Simulation summary

BaTiO3 (perovskite, 8 f.u. cell, 2 Ca in place of Ba, 2 Hf in place of Ti) (a single quasirandom cell relaxed at zero stress, Cm, a ≤ b ≤ c in the pseudocubic frame, one domain at 0 K, clamped strain) was studied in r2SCAN+rVV10 with PBEsol's Born charges and ε∞ (remark: this method missed its lab check; the field probably drives it into or near another form; the cell is polar, so this may be a frozen ferroelectric's response), where its ε_r along b between E = −1 and +1 MV/cm equals 146, its induced polarization along b at 1 MV/cm (stiffer sense) equals 4.53 μC/cm², its energy storage density at 1 MV/cm along b, in the stiffer direction equals 2.16 J/cm³, its induced polarization along b at 1 MV/cm for the field polarity with the larger response equals 21.09 μC/cm² and its dielectric energy density at 1 MV/cm applied in the more easily polarised sense of the b axis equals 11.59 J/cm³.

Within HSE, a sulfur-for-nitrogen substitution neighboring a lithium-for-aluminum substitution in aluminum nitride (charge 0, spin 1/2, about Cs symmetry, nucleus: Al with 4 N at 1.89 to 1.90 Å, 2.82 Å from the atom with the most spin) (remark: the isotropic part lacks core polarization) is found to have a ²⁷Al isotropic hyperfine coupling constant of 6.39 MHz and an axial part b of the aluminum-27 hyperfine interaction (A∥ = A_iso + 2b) of 0.39 MHz.

Si3Ge (P-4m2) with Sb on 0.521% of the Si sites (1.9×10²⁰ cm⁻³) (ordered alloy, periodic array of neutral dopants, site beside 2 Si and 2 Ge, at the undoped r2SCAN lattice, site symmetry mm2, no spin-orbit coupling) was studied in r²SCAN (remark: not checked against measurements; another form is close in energy, and other methods may prefer it), where its doped-to-undoped band velocity ratio at the Fermi surface, corrected for supercell band folding equals 0.99, its spectral weight of the band crossing E_F after unfolding equals 99 %, its contribution of antimony orbitals to the band on the Fermi surface (FS) equals 1.5 % and its contribution of the replaced host atom to the band at the Fermi surface before doping equals 0.4 %.

diamond (Fd-3m) with Tl_C defects at a concentration of 2.8×10²¹ cm⁻³ (site fraction 1.56%) (neutral dopants on a regular lattice, r2SCAN cell of the dopant-free crystal, SOC off) was studied in r²SCAN (remark: not checked against measurements; the valence band edge is ill-defined), where its doping-induced shift of the lowest level of the split valence band edge (majority spin) equals -0.699 eV, its share of the majority-spin VBM spectral weight carried by the lowest split level equals 62 %, its energy shift on doping of the second-lowest component of the split valence band maximum in the majority-spin channel equals 1.198 eV and its spectral weight of the next-to-lowest majority-spin level formed by the splitting of the top of the valence band equals 32 %.

thermal ALD of Cu on Cu(111) from Cu(P(CH3)3)(acac), then CH3CH(CH3)OH (doses: 10 Pa for 2 s then 100 Pa for 10 s, with 5 s purges, acac: acetylacetonate) was studied in a mean-field microkinetic model on optB88-vdW//rev-vdW-DF2 (worse than guessing on published processes) (remark: this model missed its lab check; the model has no sink for the precursor's carbon, so any that stays limits growth; no growth of Cu, with solid C favoured; that may be false, as this functional puts deposition too far uphill; a gap in growth may be false, as a full layer can jam in the model), where its net GPC (Cu, 400 °C) equals 0.00 atoms/nm².

A surface Pd atom (bonded to 9 Pd, and to F of the adsorbate; level with the adsorbate-free surface's top heavy atom; one of 6 alike) beside reacted F2 (split into 2 × F (on Pd)) on adsorbate-free Pd(111) (θ = 0.95 nm⁻²) was studied in r2SCAN on r2SCAN+rVV10 geometries (remark: other products may be lower), where its atoms-in-molecules (AIM) charge on Pd in the ground state equals 0.15 e, its Bader charge on core-ionised Pd, counting the hole's positive charge equals 0.29 e and its highest minus lowest initial-state Pd 3d5/2 core-level shift (CLS) among like atoms equals 0.06 eV.

A surface Al atom (bonded to 6 Ni and 4 Al, and to Cl and W of the adsorbate; 0.1 Å above the adsorbate-free surface's top heavy atom) beside intact adsorbed WCl6 on bare NiAl(110) (coverage 1.08 per nm²) was studied in RPBE ΔSCF on r2SCAN+rVV10 geometries (remark: its lab check passed, but had no case like this; partly dissociated, with a bond stretched by over 18%; may be in another magnetic state; at best metastable, as a reacted form is lower), where its Al 2p3/2 relative binding energy (substrate line set to zero) equals 0.37 eV.

Within HSEsol, a bismuth-for-boron substitution in c-boron arsenide (lowest-energy configuration for each charge state) (remark: not checked against measurements) is found to have a lowest principal elastic dipole moment at charge 0 (positive sign: defect expands the lattice) of 22.9 eV, a median of the three elastic dipole tensor eigenvalues for the defect with charge 0 (positive when the crystal tends to expand) of 22.9 eV and a P_1 in the 0 charge state (elastic dipole principal values ordered P_1 ≥ P_2 ≥ P_3, positive for dilatation of the crystal) of 30.4 eV.

Within HSE06-D3(BJ) on r2SCAN+rVV10 geometries, one Si atom on free-standing monolayer h-BN with a four-atom hole (one B and its three neighbours) (remark: r2SCAN+rVV10 missed the one such barrier measured; bonds of the sheet break open; partly strain, at r2SCAN+rVV10's lattice constant) is found to have an E_TS for permeation (relative to the free atom) of -1.21 eV and a penetration TS energy referenced to an adatom on the defect-free sheet of -0.43 eV.

Within HSE06 ΔSCF, an N atom (bonded to 1 Si at 1.76 Å and 3 Ga at 1.98 to 2.04 Å; bonded to the added Si; 1.4 Å into the GaN from the interface at the Ga face (0001) of GaN) at a Ga dangling bond (backed by three N) with Si in place of the Ga (charge +1; spin moment 1 μB; 0.9 Å into the GaN from the interface at the Ga face (0001) of GaN) in a stack of SiO2/GaN structure with polar interfaces (remark: atoms' shifts narrowly missed their lab check; one small model of the interface; the mean of any spin-split line) is found to have a N 1s BE shift vs. the same atom without the defect of 1.04 eV.

Within transition-state theory with Eckart tunneling on ωB97M-V//ωB97X-D3(BJ), the gas-phase abstraction Co(acac)2 + CH3 → Co(CH3C(O)CHC(CH2)O)(acac) + CH4 (acac: acetylacetonate) (remark: not checked against measurements) is found to have a log₁₀ reaction probability per collision (100 °C, high-pressure limit) of -8.4, a log₁₀ reaction probability per collision (200 °C, high-pressure limit) of -7.5, a log₁₀ reaction probability per collision (300 °C, high-pressure limit) of -6.8 and a log₁₀ reaction probability per collision (400 °C, high-pressure limit) of -6.4.

A niobium-for-magnesium substitution in magnesium oxide (defect charge 0, electron spin 3/2, local symmetry close to Oh) was studied in HSE, where its net spin magnetization summed over all Mg sites equals 0.15 electrons, its net spin magnetization summed over all Nb sites equals 2.20 electrons and its net spin magnetization summed over all O sites equals 0.65 electrons.

A Ga atom (bonded to 4 O; 2.89 Å from the defect) at an O vacancy holding one H (charge -1; as H on metal; the missing O was bonded to 2 In and 1 Ga; nearest metals In at 1.6 Å, Ga at 1.8 Å, In at 2.5 Å, Ga at 3.1 Å and Ga at 3.3 Å) in amorphous In-Ga oxide (In:Ga = 1:2) was studied in LAK on r2SCAN geometries (remark: such values missed their lab check; a learned potential made the glass; metals trap two of the electrons, and in HSE06 such forms are almost never as stable as charge +1), where its C_Q(⁷¹Ga) equals -15.2 MHz.

Within HSE, a missing oxygen atom neighboring a titanium-for-hafnium substitution in monoclinic hafnium oxide (oxygen site having 3 hafnium neighbours, mean distance 2.08 Å, excess of spin-up over spin-down worth 2 μB at charge 0 and 1 μB at charge -1, charge -1 relaxed to a metastable form) (remark: such values missed their lab check) is found to have a reorganisation energy λ for q = 0, starting at the q = -1 equilibrium geometry of 1.05 eV, a S (q = 0, from the q = -1 geometry) of 34, an effective vibrational energy ħΩ of the charge 0 state along the 0/-1 configuration coordinate of 25 meV, a reorganisation energy λ for q = -1, starting at the q = 0 equilibrium geometry of 0.91 eV, a S (q = -1, from the q = 0 geometry) of 30 and an effective vibrational energy ħΩ of the charge -1 state along the 0/-1 configuration coordinate of 23 meV.

Within HSE, a zinc-for-gallium substitution neighboring an indium-for-gallium substitution in gallium nitride (charge 0, spin 1/2, about Cs symmetry, nucleus: Ga with 4 N at 1.93 to 1.96 Å, 5.04 Å from the atom with the most spin, mean of 2 alike) (remark: the isotropic part lacks core polarization) is found to have a smallest-magnitude principal value of the ⁶⁹Ga hyperfine tensor of -11.7 MHz, a ⁶⁹Ga A-tensor eigenvalue of intermediate magnitude of -18.5 MHz and a ⁶⁹Ga principal hyperfine coupling constant (largest in magnitude) of -18.7 MHz.

An In atom (bonded to 5 O at 2.03 to 2.35 Å) (the higher in coupling of 2 such) in amorphous In-Ga-Zn oxide (In:Ga:Zn = 3:1:1) (defect-free, quenched sample 7) was studied in HSE06 on r2SCAN geometries (remark: such values missed their lab check, which had only other elements; a learned potential made the glass), where its ¹¹⁵In quadrupolar coupling constant C_Q equals 290 MHz.

Within BEEF-vdW on rev-vdW-DF2 geometries, an ordered monolayer of the alcohol C18H38O (R-OH → RO* + ½ H2, R = octadecyl) on bare Co(0001) (4.76 molecules per nm², 1 per cell) (remark: not checked against measurements) is found to have a per-molecule reaction energy ΔE_r (from the uncoated surface and gaseous reactant, ΔE_r < 0 favorable) of -1.54 eV and a work function of the bare surface of 5.14 eV.

The reaction O-H* + Si(NMe2)4 → O-Si(NMe2)3* + HNMe2 (first ligand exchange) on hydroxylated α-Al2O3(0001), with 15.3 bridging OH per nm² (1.37 nm² cell) was studied in r2SCAN+rVV10 (remark: this method missed its lab check on barriers), where its intrinsic activation energy (adsorbed state to transition state) equals 2.60 eV, its transition-state energy relative to the separated reactants equals 1.71 eV, its reverse activation energy relative to the adsorbed products equals 2.73 eV and its overall barrier height including desorption, max(E_j − E_i) over all states i and later states j equals 2.60 eV.

adsorbed MoF6 on Si-terminated Mo3Si(110) carrying 5.2 pre-adsorbed I per nm² (supercell area of 1.35 nm²) was studied in rev-vdW-DF2 (remark: this method missed its lab check on clean surfaces), where its chemisorption or physisorption energy (negative if bound) equals -1.62 eV and its change in adsorption energy relative to the clean surface (positive = weaker binding) equals 0.35 eV.

Within r²SCAN, an O atom (bonded to 3 In and 1 Zn at 2.11 to 2.17 Å) in amorphous InZnO_x (In/Zn = 2/1) (no defects, quench #7) (remark: such values missed their lab check; a learned potential made the glass) is found to have a ¹⁷O quadrupole coupling constant (C_Q) of 2.23 MHz and a quadrupole asymmetry parameter η of 0.44.

Within DD-r2SCAN, the hydrogen interstitial neighboring a nitrogen-for-oxygen substitution in rhombohedral lanthanum aluminate (lowest-energy configuration for each charge state) (remark: rough, as the host's stress is far from linear; the pair may not be bound; not checked against measurements) is found to have a pressure derivative of the (0/-2) level position above the valence-band maximum of 14 meV/GPa and a pressure coefficient of E_C − ε(0/-2) of -23 meV/GPa.

Within r²SCAN, an indium-for-gallium substitution neighboring a beryllium-for-gallium substitution in beta-gallium oxide in #12 (charge -1, on the Ga site with 4 O at 1.84 to 1.87 Å and the Ga site with 6 O at 1.94 to 2.07 Å, atom: In with 6 O at 2.08 to 2.27 Å, part of the defect) is found to have a QTAIM atomic charge of In in the ground state of 1.96 e.

The hydrogen interstitial neighboring a missing silicon atom in 4H-silicon carbide (h configuration on the Si sublattice, M(q = 0) = 1 μ_B, M(q = -1) = 2 μ_B) was studied in r2SCAN + one-dimensional multiphonon theory with HSE06 coupling (remark: may be a broken-symmetry spin state; the spin is unsure; other routes probably dominate; such values missed their lab check badly, and real capture can be far faster), where its electron capture cross-section σ_n at 300 K via direct multiphonon emission, defect charge q = 0 before capture equals 6.7e-24 cm² and its hole capture cross section by direct multiphonon emission at 300 K for the defect in charge state -1 equals 1.6e-17 cm².

Within r2SCAN on HSE06 geometries, a niobium-for-zirconium substitution neighboring a lanthanum-for-zirconium substitution in monoclinic zirconia in #14 (charge +1, spin 1/2, about C1 symmetry, nucleus: Nb with 7 O at 1.87 to 2.30 Å, part of the defect, 4.65 Å from the atom with the most spin) (remark: not checked against measurements; a lower, rearranged state exists; the sign means little, as η is near 1) is found to have a ⁹³Nb quadrupole coupling constant e²Qq/h of -75.0 MHz.